{"formula": "LuAl intermetallic", "sg": "Pm-3m, cubic", "xc": "DFT (LDA)", "formation energy from the elements [eV atom⁻¹]": -0.41}